- OH-terminated α-cristobalite SiO2(101) with 4.9 single Si-OH groups per nm², band of the torsion of OH bonded to Si (mixed with the skeletal bend at C bonded to three C and Ru; one mode per cell) at the reacting site after the step O-H* + Ru(EtCp)(dmpd) → O-Ru(dmpd)* + EtCpH (dmpd = 2,4-dimethylpentadienyl), slab model with a cell area of 1.6 nm²: rev-vdW-DF2 (remark: not checked against measurements; the product may have lower forms; less sure, as it couples to atoms that were held) infrared intensity per cell for polarization perpendicular to the surface 8.4 km/mol
- otherwise H-terminated Si(110), band of the Si-H stretch of SiH2 bonded to Cl and Ge (the higher in wavenumber of 2 such; one mode per cell) at the reacting site after the step SiH2Cl2(g) → SiH2Cl* + Cl* (at two bonded surface atoms (bare Si and bare Ge)), slab model with a cell area of 1.3 nm²: GGA-PBEsol (remark: not checked against measurements; the product may have lower forms) infrared intensity per cell for polarization perpendicular to the surface 0.8 km/mol